Simulation summary

| Formula | Functional | Remark | Thermochemical threshold energy at 0 K [eV] |
|---|---|---|---|
| e + SF3Cl → F + SF2Cl+ + 2e (dissociative ionization, gas phase) | r2SCAN-D4//ωB97X-D3(BJ) | not checked against measurements | 11.97 |